Simulation summary

[r²SCAN] TiFe6Ge6 (P6/mmm): volume dependence of the magnetic moment, ∂ln m/∂ln V = 0.84, bulk modulus of elasticity = 141 GPa
[r²SCAN] hexagonal Sn₂MnZr₆ (P6̄2m, no. 189): volume dependence of the magnetic moment, ∂ln m/∂ln V = 1.66, bulk modulus of elasticity = 98.5 GPa
[r²SCAN] Sc5Ag3 (P4/mmm): volume dependence of the magnetic moment, ∂ln m/∂ln V = -0.47, bulk modulus of elasticity = 75.5 GPa
[r²SCAN] monoclinic In₃Bi₂O₈ (C2/m, no. 12): volume dependence of the magnetic moment, ∂ln m/∂ln V = 5.15, bulk modulus of elasticity = 120 GPa